Calculated properties

Crystal	System	Functional	Remark	Result
Ge-substituted Pca2₁ Hf$_{0.5}$Zr$_{0.5}$O$_{2}$, 6.25% of cation sites	stress-free, one quasi-random Hf15Zr15Ge2O64 cell	GGA-PBEsol	-	mean static permittivity (at fixed strain) 25.5; static permittivity along the long axis a (at fixed strain) 20.7; static permittivity along b (at fixed strain) 28.4; static permittivity along the polar axis c (at fixed strain) 27.4
t-phase Hf$_{0.5}$Zr$_{0.5}$O$_{2}$ (P42/nmc) with 3.12% Mg (cation-site basis) and 1.56% compensating O vacancies (O-site basis)	clamped to the polar phase's (001) plane at 0% biaxial strain, in its own lowest orientation, one quasi-random Zr16Hf15MgO63 cell	r²SCAN+rVV10	this method missed its lab check; the cell is held, and may deform if free; linear only in small fields	mean static permittivity (at fixed strain) 64.7; static permittivity normal to the film (at fixed strain, with its fourfold axis in the film's plane) 96.3; lowest principal static permittivity (at fixed strain) 18.6; middle principal static permittivity (at fixed strain) 73.0; highest principal static permittivity (at fixed strain) 102.6
anatase TiO2 with 2 La for Ti and 1 W for Ti in 8 formula units	lowest arrangement found, stress-free, space group P1, the ideal anatase cell's axes a ≤ b, single domain at 0 K and fixed strain	LDA	the same calculation in r2SCAN+rVV10 missed its lab check; the anatase cell is probably only metastable; the anatase cell is partly reconstructed	mean static permittivity 28.4; static permittivity along a 39.7; static permittivity along b 29.2; static permittivity along c 16.2
tetragonal (P42/nmc) Hf$_{0.5}$Zr$_{0.5}$O$_{2}$ co-doped with 6.25 at.% Al and 6.25 at.% Ta (cation basis)	clamped to the polar phase's (001) plane at +2% biaxial strain, in its own lowest orientation, one quasi-random Hf14Zr14Al2Ta2O64 cell	r²SCAN	the same calculation in r2SCAN+rVV10 missed its lab check; the tetragonal cell is distorted, and is tetragonal only on average	mean static permittivity (at fixed strain) 24.5; static permittivity normal to the film (at fixed strain, with its fourfold axis in the film's plane) 28.4; lowest principal static permittivity (at fixed strain) 17.2; middle principal static permittivity (at fixed strain) 25.0; highest principal static permittivity (at fixed strain) 31.4
O-deficient monoclinic ZrO$_{2}$ (P21/c) with 6.25% of O sites vacant and uncompensated	stress-free, Zr32O60 cell	LDA	not checked against measurements; the gap is narrow, which makes responses unsure	mean static permittivity (at fixed strain) 21.1; mean optical permittivity 7.35; lowest principal static permittivity (at fixed strain) 17.1; middle principal static permittivity (at fixed strain) 22.2; highest principal static permittivity (at fixed strain) 23.9
ZrO$_{2}$:Mg (6.25 cat%) in the monoclinic P21/c phase with compensating V_O on 3.12% of sites	clamped to the polar phase's (111) plane at +2% biaxial strain, in its own lowest orientation, one quasi-random Zr30Mg2O62 cell	r²SCAN+rVV10	not checked against measurements	mean static permittivity (at fixed strain) 20.9; static permittivity normal to the film (at fixed strain, with its long axis at about 55° to the film's normal, its twofold axis at about 55° to the film's normal and the normal within its obtuse angle) 20.4; mean optical permittivity 4.87; lowest principal static permittivity (at fixed strain) 18.2; middle principal static permittivity (at fixed strain) 21.3; highest principal static permittivity (at fixed strain) 23.3
perovskite cell of 4 SrTiO$_{3}$ units with 3 of its strontium atoms replaced by barium	lowest arrangement found, (110) film at 0% biaxial strain, space group Pm, pseudocubic axes a ≤ b, single domain at 0 K and fixed strain	GGA-PBEsol	the same calculation in r2SCAN+rVV10 missed its lab check; for one orientation of the dopants; the cell is polar, so this may be a frozen ferroelectric's response; omits the quantum motion that keeps real SrTiO3 non-polar	mean static permittivity 75.3; static permittivity normal to the film 58.5; static permittivity along a 75.1; static permittivity along b 75.1; static permittivity along c 75.6
SrSnO$_{3}$ perovskite	(110) film at +2% biaxial strain, space group Pnma, pseudocubic axes a ≤ b, single domain at 0 K and fixed strain	GGA-PBEsol	not checked against measurements	mean static permittivity 18.3; static permittivity normal to the film 16.5; static permittivity along a 16.9; static permittivity along b 16.9; static permittivity along c 20.9
polar orthorhombic (Pca21) HfO2 with Y on 6.25% of the cation sites and compensating vacancies on 1.56% of the O sites	(111) film at 0% biaxial strain, one quasi-random Hf30Y2O63 cell	r²SCAN	not checked against measurements	mean static permittivity (at fixed strain) 21.7; static permittivity normal to the film (at fixed strain) 21.5; mean optical permittivity 4.64; static permittivity along the long axis a (at fixed strain) 19.1; static permittivity along b (at fixed strain) 23.2; static permittivity along the polar axis c (at fixed strain) 22.8
HfO$_{2}$:Gd (6.25 cat%) in the monoclinic P21/c phase with compensating V_O on 1.56% of sites	clamped to the polar phase's (001) plane at +3% biaxial strain, in its own lowest orientation, one quasi-random Hf30Gd2O63 cell	GGA-PBEsol	not checked against measurements	mean static permittivity (at fixed strain) 18.5; static permittivity normal to the film (at fixed strain, with its long axis in the film's plane and its twofold axis in the film's plane) 20.3; mean optical permittivity 4.86; lowest principal static permittivity (at fixed strain) 16.1; middle principal static permittivity (at fixed strain) 19.1; highest principal static permittivity (at fixed strain) 20.3
rutile TiO$_{2}$ codoped with 4 Mg_Ti and 8 Ta_Ti per 12 f.u.	lowest arrangement found, stress-free, space group P42/mnm, the ideal rutile cell's axes a ≤ b, single domain at 0 K and fixed strain	LDA	the same calculation in r2SCAN+rVV10 missed its lab check; undoped rutile TiO2 comes out much too soft	mean static permittivity 29.1; static permittivity along a 28.5; static permittivity along b 28.5; static permittivity along c 30.1
tetragonal (P42/nmc) ZrO2 with Lu on 3.12% of the cation sites and Ta on 3.12% of the cation sites	stress-free, one quasi-random Zr30LuTaO64 cell	LDA	the same calculation in r2SCAN+rVV10 missed its lab check; functionals disagree widely	mean static permittivity (at fixed strain) 42.3; lowest principal static permittivity (at fixed strain) 21.1; middle principal static permittivity (at fixed strain) 51.0; highest principal static permittivity (at fixed strain) 55.0
polar orthorhombic (Pca21) HfO2 with Co on 3.12% of the cation sites and compensating vacancies on 1.56% of the O sites	stress-free, one quasi-random Hf31CoO63 cell	r²SCAN	-	mean static permittivity (at fixed strain) 21.5; static permittivity along the long axis a (at fixed strain) 19.1; static permittivity along b (at fixed strain) 22.9; static permittivity along the polar axis c (at fixed strain) 22.3
polar orthorhombic ZrO$_{2}$ doped with 6.25% Si (cation-site basis), dopant-ordered by filling adjacent cation planes perpendicular to the Pca2_1 c axis in turn	stress-free, Zr30Si2O64 cell	GGA-PBEsol	-	mean static permittivity (at fixed strain) 28.0; static permittivity along the long axis a (at fixed strain) 21.8; static permittivity along b (at fixed strain) 29.7; static permittivity along the polar axis c (at fixed strain) 32.5
tetragonal (P42/nmc) ZrO2 with Sc on 12.5% of the cation sites and compensating vacancies on 3.12% of the O sites	stress-free, one quasi-random Zr28Sc4O62 cell	LDA	the same calculation in r2SCAN+rVV10 missed its lab check	mean static permittivity (at fixed strain) 35.0; lowest principal static permittivity (at fixed strain) 23.1; middle principal static permittivity (at fixed strain) 40.2; highest principal static permittivity (at fixed strain) 41.7
Hf$_{0.5}$Zr$_{0.5}$O$_{2}$ (polar orthorhombic Pca2₁) doped with Al on 18.8% of the cation sublattice and charge-balanced by vacancies on 4.69% of O sites	stress-free, one quasi-random Hf13Zr13Al6O61 cell	r²SCAN+rVV10	-	mean static permittivity (at fixed strain) 21.0; static permittivity along the long axis a (at fixed strain) 19.5; static permittivity along b (at fixed strain) 21.4; static permittivity along the polar axis c (at fixed strain) 22.1
Si-doped tetragonal HfO$_{2}$ (P42/nmc) with 6.25% of the cation sites substituted	clamped to the polar phase's (111) plane at 0% biaxial strain, in its own lowest orientation, one quasi-random Hf30Si2O64 cell	LDA	the same calculation in r2SCAN+rVV10 missed its lab check; the tetragonal cell is distorted, and is tetragonal only on average; linear only in small fields; functionals disagree widely	mean static permittivity (at fixed strain) 46.0; static permittivity normal to the film (at fixed strain, with its fourfold axis at about 55° to the film's normal) 49.2; lowest principal static permittivity (at fixed strain) 19.9; middle principal static permittivity (at fixed strain) 41.8; highest principal static permittivity (at fixed strain) 76.1
rutile TiO2	(001) film at +3% biaxial strain, space group I-4, the ideal rutile cell's axes a ≤ b, single domain at 0 K and fixed strain	GGA-PBEsol	the same calculation in r2SCAN+rVV10 missed its lab check; undoped rutile TiO2 comes out much too soft	mean static permittivity 137; static permittivity normal to the film 212; static permittivity along a 99.0; static permittivity along b 99.0; static permittivity along c 212
monoclinic Hf$_{0.5}$Zr$_{0.5}$O$_{2}$, space group P21/c, anion-doped with nitrogen (3.12% of anion sites) and containing 1.56% compensating oxygen vacancies	clamped to the polar phase's (001) plane at +2% biaxial strain, in its own lowest orientation, one quasi-random Hf16Zr16O61N2 cell	r²SCAN+rVV10	not checked against measurements	mean static permittivity (at fixed strain) 18.4; static permittivity normal to the film (at fixed strain, with its long axis in the film's plane and its twofold axis in the film's plane) 20.3; mean optical permittivity 4.79; lowest principal static permittivity (at fixed strain) 15.8; middle principal static permittivity (at fixed strain) 18.9; highest principal static permittivity (at fixed strain) 20.4
tetragonal (P42/nmc) Hf0.5Zr0.5O2 with La on 6.25% of the cation sites and F on 3.12% of the anion sites	stress-free, one quasi-random Hf15Zr15La2O62F2 cell	r²SCAN+rVV10	this method missed its lab check	mean static permittivity (at fixed strain) 54.1; lowest principal static permittivity (at fixed strain) 20.1; middle principal static permittivity (at fixed strain) 66.8; highest principal static permittivity (at fixed strain) 75.5
Ti-substituted Pca2₁ ZrO$_{2}$, 12.5% of cation sites	(001) film at -2% biaxial strain, one quasi-random Zr28Ti4O64 cell	LDA	not checked against measurements	mean static permittivity (at fixed strain) 25.9; static permittivity normal to the film (at fixed strain) 27.6; mean optical permittivity 5.79; static permittivity along the long axis a (at fixed strain) 22.6; static permittivity along b (at fixed strain) 27.6; static permittivity along the polar axis c (at fixed strain) 27.6
rutile TiO2 with 4 F for O and 1 Ti vacancy in 16 formula units	lowest arrangement found, stress-free, space group P1, the ideal rutile cell's axes a ≤ b, single domain at 0 K and fixed strain	GGA-PBEsol	the same calculation in r2SCAN+rVV10 missed its lab check; the cell is polar, so this may be a frozen ferroelectric's response; undoped rutile TiO2 comes out much too soft	mean static permittivity 287; static permittivity along a 232; static permittivity along b 247; static permittivity along c 381
Hf$_{0.5}$Zr$_{0.5}$O$_{2}$:Yb (18.8 cat%) in the monoclinic P21/c phase with compensating V_O on 4.69% of sites	stress-free, one quasi-random Hf13Zr13Yb6O61 cell	r²SCAN	-	mean static permittivity (at fixed strain) 18.1; lowest principal static permittivity (at fixed strain) 16.0; middle principal static permittivity (at fixed strain) 18.3; highest principal static permittivity (at fixed strain) 19.9
tetragonal (P42/nmc) ZrO$_{2}$ co-doped with 3.12 at.% Ca and 6.25 at.% Ta (cation basis)	stress-free, one quasi-random Zr29Ta2CaO64 cell	r²SCAN+rVV10	this method missed its lab check	mean static permittivity (at fixed strain) 50.4; lowest principal static permittivity (at fixed strain) 20.3; middle principal static permittivity (at fixed strain) 58.4; highest principal static permittivity (at fixed strain) 72.6
monoclinic (P21/c) ZrO2 with Gd on 12.5% of the cation sites and Ta on 12.5% of the cation sites	stress-free, one quasi-random Zr24Gd4Ta4O64 cell	r²SCAN+rVV10	-	mean static permittivity (at fixed strain) 20.8; lowest principal static permittivity (at fixed strain) 16.5; middle principal static permittivity (at fixed strain) 22.1; highest principal static permittivity (at fixed strain) 23.9
HfO$_{2}$:Eu (12.5 cat%) in the monoclinic P21/c phase with compensating V_O on 3.12% of sites	stress-free, one quasi-random Hf28Eu4O62 cell	HSE	-	mean static permittivity (at fixed strain) 17.2; lowest principal static permittivity (at fixed strain) 15.1; middle principal static permittivity (at fixed strain) 17.6; highest principal static permittivity (at fixed strain) 19.1
perovskite cell of 8 SrTiO$_{3}$ units with 4 of its strontium atoms replaced by calcium	one quasi-random cell, (001) film clamped to the lattice of SrVO3, space group Pm, pseudocubic axes a ≤ b, single domain at 0 K and fixed strain	LDA	the same calculation in r2SCAN+rVV10 missed its lab check; the perovskite cell's tilts and polarity may come from its cation order; for one orientation of the dopants; the cell is polar, so this may be a frozen ferroelectric's response; omits the quantum motion that keeps real SrTiO3 non-polar	mean static permittivity 93.9; static permittivity normal to the film 70.3; static permittivity along a 104; static permittivity along b 107; static permittivity along c 70.3
t-phase Hf$_{0.5}$Zr$_{0.5}$O$_{2}$ (P42/nmc) with 12.5% Y (cation-site basis) and 3.12% compensating O vacancies (O-site basis)	clamped to the polar phase's (001) plane at +2% biaxial strain, in its own lowest orientation, one quasi-random Hf14Zr14Y4O62 cell	LDA	the same calculation in r2SCAN+rVV10 missed its lab check; the tetragonal cell is distorted, and is tetragonal only on average	mean static permittivity (at fixed strain) 30.0; static permittivity normal to the film (at fixed strain, with its fourfold axis in the film's plane) 31.6; lowest principal static permittivity (at fixed strain) 24.6; middle principal static permittivity (at fixed strain) 31.4; highest principal static permittivity (at fixed strain) 34.1
polar orthorhombic (Pca21) HfO2 with Lu on 6.25% of the cation sites and Nb on 6.25% of the cation sites	stress-free, one quasi-random Hf28Lu2Nb2O64 cell	r²SCAN	-	mean static permittivity (at fixed strain) 22.7; static permittivity along the long axis a (at fixed strain) 20.0; static permittivity along b (at fixed strain) 24.9; static permittivity along the polar axis c (at fixed strain) 23.1
monoclinic (P21/c) ZrO2 with Gd on 6.25% of the cation sites and compensating vacancies on 1.56% of the O sites	clamped to the polar phase's (001) plane at 0% biaxial strain, in its own lowest orientation, one quasi-random Zr30Gd2O63 cell	GGA-PBEsol	not checked against measurements	mean static permittivity (at fixed strain) 20.2; static permittivity normal to the film (at fixed strain, with its long axis along the film's normal and its twofold axis in the film's plane) 17.1; mean optical permittivity 5.23; lowest principal static permittivity (at fixed strain) 16.9; middle principal static permittivity (at fixed strain) 21.4; highest principal static permittivity (at fixed strain) 22.3
coherent, periodic multilayer of rock-salt-type MgO and BeO with layers parallel to (110)	5 and 1 cation planes in turn, stress-free, space group Pm, pseudocubic axes a ≤ b, single domain at 0 K and fixed strain	r²SCAN+rVV10 with PBEsol's Born charges and ε∞	not checked against measurements; r2SCAN+rVV10 misses the rise in permittivity seen in real (Be,Mg)O films	mean static permittivity 9.26; static permittivity normal to the layers 8.68; static permittivity along a 8.99; static permittivity along b 8.99; static permittivity along c 9.82
t-phase Hf$_{0.5}$Zr$_{0.5}$O$_{2}$ (P42/nmc) with 12.5% Sm (cation-site basis) and 3.12% compensating O vacancies (O-site basis)	stress-free, one quasi-random Hf14Zr14Sm4O62 cell	r²SCAN	the same calculation in r2SCAN+rVV10 missed its lab check; the tetragonal cell is distorted, and is tetragonal only on average; nearer to cubic than to tetragonal	mean static permittivity (at fixed strain) 33.3; lowest principal static permittivity (at fixed strain) 26.4; middle principal static permittivity (at fixed strain) 31.6; highest principal static permittivity (at fixed strain) 42.0